compound; case; functional; remark; forward barrier from the adsorbed state [eV]; ΔETS (vs. separated reactants) [eV]; reverse energy barrier from the product state before desorption [eV]; overall barrier height including desorption, max(Ej − Ei) over all states i and later states j [eV]
OH-terminated α-cristobalite SiO2(101) with 4.9 OH nm⁻² as single silanols; "reaction O-NbF4* + H2O → O-NbF3(OH)* + HF (co-reactant's ligand exchange; following O-H* + NbF5 → O-NbF4* + HF; the grafted Nb is bonded to one O and one OH of the surface), periodic cell with a 1.63 nm² cross section"; r²SCAN+rVV10; this method missed its lab check on barriers; 0.88; -0.09; 0.02; 1.43